DFT results

- 4H-SiC, fluorine–vacancy defect pair (F_{i}–V_{Si}), 4H polytype, charge 0, spin 3/2, on the hexagonal site of Si, about Cs symmetry, nucleus: C with 4 Si at 1.87 to 1.89 Å, 2.86 Å from the atom with the most spin, mean of 2 alike: r²SCAN on HSE06 geometries (remark: a state with opposed spins is lower; not HSE06's ground state; in a test radical the isotropic part was over 25% off the all-electron value) isotropic ¹³C hyperfine coupling a 8.66 MHz, axial ¹³C hyperfine coupling b (A∥ = a + 2b) 1.59 MHz
- C in Fd-3m, Ti on C's site, charge -1, spin 1/2, about D2d symmetry, nucleus: C with 4 C at 1.54 Å, 4.36 Å from the atom with the most spin, mean of 8 alike: HSE isotropic ¹³C hyperfine coupling a 1.80 MHz, axial ¹³C hyperfine coupling b (A∥ = a + 2b) 0.27 MHz, net spin on the atom (in its Voronoi cell) 0.001 electrons